DFT results

crystal & symmetry & method & absorption of a small sphere in water (400 to 700 nm) [μm²/μm³] & absorption of a small sphere in water (700 to 1350 nm) [μm²/μm³] \\
\hline
CaGaMgPt & Amm2, no. 38 & DFT-r2SCAN & 20 & 5.9 \\
Ga2LaNiPd & P4/nmm, no. 129 & DFT-r2SCAN & 22 & 5.9 \\
Ag15Al4Sn & P4/mmm, no. 123 & DFT-r2SCAN & 23 & 2.0 \\
In2IrPt & P4/mmm, no. 123 & DFT-r2SCAN & 17 & 6.8 \\